DFT results

formation of Mo(NH₃)(CO)₅* and CO* from Mo(NH₃)(CO)₆* on the Mo/N-terminated (001) facet of β-phase Mo₂N / r2SCAN+rVV10//rev-vdW-DF2 (remark: the same calculation in rev-vdW-DF2 missed its lab check; the path may rise further; only an estimate, as no saddle converged) / Ea from the adsorbed reactant 0.01 eV